Simulation summary

4H-SiC, hydrogen at an interstitial site (H_i), 4H polytype, charge 0, spin 1/2, about C3v symmetry by PBEsol on HSE06 geometries (remark: this charge is never the stable one) → net spin on all the C atoms 0.38 electrons, net spin on all the H atoms 0.42 electrons, net spin on all the Si atoms 0.21 electrons